Calculations on Rb2Cu2TiS4 (P42/mcm) with HSE yield a calculated min. direct gap of 2.99 eV. Calculations on Rb4Tl4BaO5 (I4/m, #87) with r2SCAN+rVV10 yield a formation energy from the elements of -1.18 eV per atom. With r2SCAN+U, we obtain for FeUO4 (Pna21) (remark: the magnetic order is undecided) a net magnetization of 0.00 μB per atom. Calculations on Rb3Cu4Br12 (Im-3m) with r2SCAN+rVV10 yield a mean atomic volume of 27.3 Å³ per atom. With HSE, we obtain for KTlAg2Se2 (P21/m) a calculated min. direct gap of 1.42 eV. Calculations on ZnFeO2 (C2/m, #12) with r2SCAN+U yield a net magnetization of 0.00 μB per atom. Calculations on cesium hexachlorocerate(IV) (Cs2CeCl6) (P-3m1, #164) with r²SCAN yield a shear modulus of 7.1 GPa and a Young's modulus (Y) of 18 GPa. With r²SCAN, we obtain for K2Na4Ir2O7 (C2/m, #12) a calculated bandgap of 0.99 eV. With r²SCAN, we obtain for BaAg2 (P6/mmm, #191) a formation energy from the elements of -0.29 eV per atom. Calculations on CaV2O5 (Cmcm, #63) with r²SCAN yield a largest local moment of 0.70 Bohr magnetons, a μ_0M_s of 0.00 T and an E(lowest non-FM order) − E(FM) of -8.5 meV per magnetic atom. Calculations on LaMg2Ga2 (I4/mmm, #139) with r²SCAN yield a ρ of 4.74 g/cm^3, an E_compound − E_competing phases of -20 meV/atom, an E_coh of 3.13 eV per atom and a density of states at the Fermi level of 0.33 per eV per atom. With r2SCAN+rVV10, we obtain for KMn4AsTe3 (I4mm, #107) a ρ of 4.93 g/cm^3, an E_compound − E_competing phases of 52 meV/atom and an E_coh of 3.45 eV per atom. With GGA-PBE, we obtain for potassium permanganate (KMnO4) (P-4, #81) a calculated min. direct gap of 2.02 eV. With r²SCAN, we obtain for YFe2B2 (I4/mmm, #139) (remark: the magnetic order is undecided) a largest local moment of 1.71 Bohr magnetons, a μ_0M_s of 0.58 T, a spin polarization ratio at the Fermi energy (absolute value) of 4 % and an E(lowest non-FM order) − E(FM) of 0.0 meV per magnetic atom. With r²SCAN, we obtain for FeS (Pnma) a ρ of 3.79 g/cm^3, an E_compound − E_competing phases of 45 meV/atom, an E_coh of 4.31 eV per atom and a density of states at the Fermi level of 0.51 per eV per atom. In experiments on FeS (phase not stated), the cohesive energy is 792 kJ/mol (heats of formation). In experiments on FeS (troilite, hexagonal, P-62c), the density is 4.67 g/cm³. With r²SCAN, we obtain for Rb2NaVO4 (I-4) a net magnetization of 0.00 μB per atom.